According to harmonic transition-state theory on rev-vdW-DF2, the elementary step *NO → *N + *O on the Si-terminated tetragonal MoSi2(112) surface (remark: this method missed its lab check on barriers; the surface itself rearranges) has a log10 of the forward rate constant in s⁻¹ (200 °C) of 11.7, a log10 of the forward rate constant in s⁻¹ (300 °C) of 12.0, a log10 of the forward rate constant in s⁻¹ (400 °C) of 12.2 and a log10 of the backward rate constant in s⁻¹ (300 °C, per site at unit coverages) of -11.4.
At the harmonic transition-state theory on rev-vdW-DF2 level, the reaction AlH2(acac)* → AlH(acac)* + H* on Al/Ir-terminated IrAl(110) (acac: acetylacetonate) (remark: this method missed its lab check on barriers; a bond is so stretched that an adsorbate may be little more than its pieces) shows a log10 of the forward rate constant in s⁻¹ (200 °C) of 11.7, a log10 of the forward rate constant in s⁻¹ (300 °C) of 12.0, a log10 of the forward rate constant in s⁻¹ (400 °C) of 12.2 and a log10 of the backward rate constant in s⁻¹ (300 °C, per site at unit coverages) of 10.0.
At the harmonic transition-state theory on r2SCAN+rVV10//rev-vdW-DF2 level, the Ti(NH2)Br + H → Ti(NH2) + HBr reaction with all species adsorbed on N/Ti-terminated TiN(100) (remark: the same calculation in rev-vdW-DF2 missed its lab check on barriers; freeing the products takes more than this barrier; a lower minimum lies just before the saddle; a reactant or product has no intact minimum) shows a log10 of the forward rate constant in s⁻¹ (200 °C, per site at unit coverages) of -19.3, a log10 of the forward rate constant in s⁻¹ (300 °C, per site at unit coverages) of -13.6 and a log10 of the forward rate constant in s⁻¹ (400 °C, per site at unit coverages) of -9.5.
At the harmonic transition-state theory on r2SCAN+rVV10//rev-vdW-DF2 level, the reaction Mo(PhEt)2* + O* → Mo(PhEt)* + cyclo[C(CH2CH3)(O)CHCHCHCHCH]* on Mo(321) (PhEt: ethylbenzene) (remark: the same calculation in rev-vdW-DF2 missed its lab check on barriers; close to its periodic image, so may depend on the cell's size; the saddle is only one stage's, and another may be higher; DFT didn't follow the whole path) shows a log10 of the forward rate constant in s⁻¹ (200 °C, per site at unit coverages) of -14.2, a log10 of the forward rate constant in s⁻¹ (300 °C, per site at unit coverages) of -9.6, a log10 of the forward rate constant in s⁻¹ (400 °C, per site at unit coverages) of -6.4 and a log10 of the backward rate constant in s⁻¹ (300 °C, per site at unit coverages) of 0.5.
At the harmonic transition-state theory on r2SCAN+rVV10//rev-vdW-DF2 level, the conversion of adsorbed MoO(NH3)(OH) to adsorbed MoO(H2O)(NH2) on Mo/N-terminated β-Mo2N(001) (remark: the same calculation in rev-vdW-DF2 missed its lab check on barriers; only an estimate, as no saddle converged) shows a log10 of the forward rate constant in s⁻¹ (200 °C) of -1.8, a log10 of the forward rate constant in s⁻¹ (300 °C) of 0.7, a log10 of the forward rate constant in s⁻¹ (400 °C) of 2.4 and a log10 of the backward rate constant in s⁻¹ (300 °C) of 5.0.
At the harmonic transition-state theory on rev-vdW-DF2 level, the reaction SiH4* → SiH3* + H* on Si-terminated MnP-type RhSi(011) (axes b < a < c) (remark: this method missed its lab check on barriers) shows a log10 of the forward rate constant in s⁻¹ (200 °C) of 12.1, a log10 of the forward rate constant in s⁻¹ (300 °C) of 12.3, a log10 of the forward rate constant in s⁻¹ (400 °C) of 12.4, a log10 of the backward rate constant in s⁻¹ (300 °C, per site at unit coverages) of 4.2 and a log10 of the reaction probability per collision from the gas (300 °C) of -0.1.
At the harmonic transition-state theory on RPBE//rev-vdW-DF2 level, the reaction OH* → H* + O* on Ru(0001) precovered with 7.9 O per nm² (1.02 nm² cell) shows a log10 of the forward rate constant in s⁻¹ (200 °C) of -0.3, a log10 of the forward rate constant in s⁻¹ (300 °C) of 2.0, a log10 of the forward rate constant in s⁻¹ (400 °C) of 3.6 and a log10 of the backward rate constant in s⁻¹ (300 °C, per site at unit coverages) of 2.8.
At the harmonic transition-state theory on optB88-vdW//rev-vdW-DF2 level, the surface step Al(C2H5)3I* + TiI3* → Al(C2H5)2I* + Ti(C2H5)I3* on the aluminum-terminated (110) face of Al3Ti (remark: the same calculation in rev-vdW-DF2 missed its lab check on barriers; the barrier may be too low, as DFT didn't follow the whole path) shows a log10 of the forward rate constant in s⁻¹ (200 °C, per site at unit coverages) of 6.0, a log10 of the forward rate constant in s⁻¹ (300 °C, per site at unit coverages) of 7.0, a log10 of the forward rate constant in s⁻¹ (400 °C, per site at unit coverages) of 7.7 and a log10 of the backward rate constant in s⁻¹ (300 °C, per site at unit coverages) of 5.6.
At the harmonic transition-state theory on r2SCAN+rVV10//rev-vdW-DF2 level, the reaction Rh(CH2CHCHCH2)* → Rh(CH2CHCHCH)* + H* on Rh(111) (remark: the same calculation in rev-vdW-DF2 missed its lab check on barriers; the slab's lower magnetic state isn't used) shows a log10 of the forward rate constant in s⁻¹ (200 °C) of 10.0, a log10 of the forward rate constant in s⁻¹ (300 °C) of 10.5, a log10 of the forward rate constant in s⁻¹ (400 °C) of 10.8 and a log10 of the backward rate constant in s⁻¹ (300 °C, per site at unit coverages) of 7.4.
According to harmonic transition-state theory on RPBE//rev-vdW-DF2, SiCl2F2* → SiCl2F* + F* on the Si-terminated C54-TiSi2(111) surface (remark: DFT didn't follow the whole path; the reactant is unbound in this method, so this means little) has a log10 of the forward rate constant in s⁻¹ (200 °C) of 1.8, a log10 of the forward rate constant in s⁻¹ (300 °C) of 3.5 and a log10 of the forward rate constant in s⁻¹ (400 °C) of 4.8.
According to harmonic transition-state theory on RPBE//rev-vdW-DF2, the dissociation of adsorbed AlClF into adsorbed AlCl and F on the Al/Co-terminated CoAl(110) surface has a log10 of the forward rate constant in s⁻¹ (200 °C) of 6.1, a log10 of the forward rate constant in s⁻¹ (300 °C) of 7.2, a log10 of the forward rate constant in s⁻¹ (400 °C) of 8.0 and a log10 of the backward rate constant in s⁻¹ (300 °C, per site at unit coverages) of 11.9.
According to harmonic transition-state theory on optB88-vdW//rev-vdW-DF2, CH3CH(CH2)CH3 transfer from adsorbed Al(CH3CH(CH2)CH3)2F to the Al-terminated Al3Ta(110) surface to leave adsorbed Al(CH3CH(CH2)CH3)F (remark: the same calculation in rev-vdW-DF2 missed its lab check on barriers) has a log10 of the forward rate constant in s⁻¹ (200 °C) of 7.7, a log10 of the forward rate constant in s⁻¹ (300 °C) of 8.7, a log10 of the forward rate constant in s⁻¹ (400 °C) of 9.5, a log10 of the backward rate constant in s⁻¹ (300 °C, per site at unit coverages) of 9.8 and a log10 of the reaction probability per collision from the gas (300 °C) of 0.0.
At the harmonic transition-state theory on RPBE//rev-vdW-DF2 level, Al(CH3CH(CH2)CH3)3* → Al(CH3CH(CH2)CH3)2* + CH3CH(CH2)CH3* on the Al/Ni-terminated NiAl(110) surface (remark: the reactant is unbound in this method, so this means little) shows a log10 of the forward rate constant in s⁻¹ (200 °C) of 10.0, a log10 of the forward rate constant in s⁻¹ (300 °C) of 10.4 and a log10 of the forward rate constant in s⁻¹ (400 °C) of 10.7.
At the harmonic transition-state theory on rev-vdW-DF2 level, the reaction AlH3(N(CH3)3)* → AlH2(N(CH3)3)* + H* on Al-terminated RuAl(100) precovered with 2.5 acac per nm² (1.61 nm² cell, acac: acetylacetonate) (remark: this method missed its lab check on clean surfaces' barriers; may be too fast, as any rise to the separated fragments isn't counted) shows a log10 of the forward rate constant in s⁻¹ (200 °C) of 2.9, a log10 of the forward rate constant in s⁻¹ (300 °C) of 4.7, a log10 of the forward rate constant in s⁻¹ (400 °C) of 6.0 and a log10 of the reaction probability per collision from the gas (300 °C, if the layer doesn't block it) of -0.1.
According to harmonic transition-state theory on rev-vdW-DF2, H transfer from HCOOH* to iPr-amd* to form HiPr-amd* and HCOO* on Cu(111) (HiPr-amd: N,N'-diisopropylacetamidine, iPr-amd: N,N'-diisopropylacetamidinate) (remark: this method missed its lab check on barriers) has a log10 of the forward rate constant in s⁻¹ (200 °C, per site at unit coverages) of 11.2, a log10 of the forward rate constant in s⁻¹ (300 °C, per site at unit coverages) of 11.2, a log10 of the forward rate constant in s⁻¹ (400 °C, per site at unit coverages) of 11.2 and a log10 of the backward rate constant in s⁻¹ (300 °C, per site at unit coverages) of 6.9.
At the harmonic transition-state theory on r2SCAN+rVV10//rev-vdW-DF2 level, NH2_ads → NH_ads + H_ads on silicon-terminated NiSi2(111) (remark: the same calculation in rev-vdW-DF2 missed its lab check on barriers) shows a log10 of the forward rate constant in s⁻¹ (200 °C) of -5.1, a log10 of the forward rate constant in s⁻¹ (300 °C) of -2.1, a log10 of the forward rate constant in s⁻¹ (400 °C) of 0.0 and a log10 of the backward rate constant in s⁻¹ (300 °C, per site at unit coverages) of 7.5.
According to harmonic transition-state theory on rev-vdW-DF2, Pt(CH3)2(CO)2* → Pt(CH3)2(CO)* + CO* over the Si-terminated (011) facet of PtSi (b < a < c) (remark: this method missed its lab check on barriers; it probably has a faster way to split) has a log10 of the forward rate constant in s⁻¹ (200 °C) of 7.6, a log10 of the forward rate constant in s⁻¹ (300 °C) of 8.5, a log10 of the forward rate constant in s⁻¹ (400 °C) of 9.2, a log10 of the backward rate constant in s⁻¹ (300 °C, per site at unit coverages) of 7.6 and a log10 of the reaction probability per collision from the gas (300 °C) of 0.0.
According to harmonic transition-state theory on rev-vdW-DF2, the reaction CCCC* → 2 C2* on Ni-terminated δ-Ni2Si(100) (axes b < a < c) (remark: this method missed its lab check on barriers) has a log10 of the forward rate constant in s⁻¹ (200 °C) of 2.1, a log10 of the forward rate constant in s⁻¹ (300 °C) of 3.8, a log10 of the forward rate constant in s⁻¹ (400 °C) of 5.1 and a log10 of the backward rate constant in s⁻¹ (300 °C, per site at unit coverages) of 1.9.
At the harmonic transition-state theory on optB88-vdW//rev-vdW-DF2 level, the reaction Ta((CH3)3CNH)(NH)* → Ta((CH3)3CN)(NH)* + H* on N-terminated ε-TaN(10-11) (remark: the same calculation in rev-vdW-DF2 missed its lab check on barriers) shows a log10 of the forward rate constant in s⁻¹ (200 °C) of 5.0, a log10 of the forward rate constant in s⁻¹ (300 °C) of 6.4, a log10 of the forward rate constant in s⁻¹ (400 °C) of 7.3 and a log10 of the backward rate constant in s⁻¹ (300 °C, per site at unit coverages) of -1.9.
At the harmonic transition-state theory on RPBE//rev-vdW-DF2 level, the reaction CH2CNHC* → CH2CNC* + H* on Ni(111) shows a log10 of the forward rate constant in s⁻¹ (200 °C) of 1.9, a log10 of the forward rate constant in s⁻¹ (300 °C) of 3.9, a log10 of the forward rate constant in s⁻¹ (400 °C) of 5.3 and a log10 of the backward rate constant in s⁻¹ (300 °C, per site at unit coverages) of 2.2.
According to harmonic transition-state theory on optB88-vdW//rev-vdW-DF2, the dissociation of adsorbed CH3CCHC into adsorbed CH2CCHC and H on the Ni/Si-terminated NiSi(111) surface (remark: the same calculation in rev-vdW-DF2 missed its lab check on barriers) has a log10 of the forward rate constant in s⁻¹ (200 °C) of -1.6, a log10 of the forward rate constant in s⁻¹ (300 °C) of 0.8, a log10 of the forward rate constant in s⁻¹ (400 °C) of 2.4 and a log10 of the backward rate constant in s⁻¹ (300 °C, per site at unit coverages) of 2.4.
According to harmonic transition-state theory on rev-vdW-DF2, the reaction of adsorbed cyclo[CH(O)CHCH2CH2CHCH] with adsorbed O to adsorbed cyclo[CH(O)CHCH2CHCHCH] and OH on Ir(211) (remark: this method missed its lab check on barriers) has a log10 of the forward rate constant in s⁻¹ (200 °C, per site at unit coverages) of -0.5, a log10 of the forward rate constant in s⁻¹ (300 °C, per site at unit coverages) of 1.8, a log10 of the forward rate constant in s⁻¹ (400 °C, per site at unit coverages) of 3.5 and a log10 of the backward rate constant in s⁻¹ (300 °C, per site at unit coverages) of -2.4.
At the harmonic transition-state theory on RPBE//rev-vdW-DF2 level, the reaction ScCl3* + Al* → ScCl2* + AlCl* on Al/Sc-terminated Al3Sc(111) precovered with 16.4 Al per nm² (1.16 nm² cell) (remark: the surface itself rearranges; the layer rearranges into a lower form than its reference; an adsorbed state may be short-lived; may be too fast, as any rise to the separated fragments isn't counted) shows a log10 of the forward rate constant in s⁻¹ (200 °C, per site at unit coverages) of 4.3, a log10 of the forward rate constant in s⁻¹ (300 °C, per site at unit coverages) of 5.9 and a log10 of the forward rate constant in s⁻¹ (400 °C, per site at unit coverages) of 7.0.
At the harmonic transition-state theory on rev-vdW-DF2 level, the dissociation of adsorbed PH3 into adsorbed PH2 and H on the Co/Si-terminated CoSi(100) surface (remark: this method missed its lab check on barriers; the saddle is mainly another motion than the bond's breaking) shows a log10 of the forward rate constant in s⁻¹ (200 °C) of 4.2, a log10 of the forward rate constant in s⁻¹ (300 °C) of 5.7, a log10 of the forward rate constant in s⁻¹ (400 °C) of 6.7, a log10 of the backward rate constant in s⁻¹ (300 °C, per site at unit coverages) of 7.4 and a log10 of the reaction probability per collision from the gas (300 °C) of 0.0.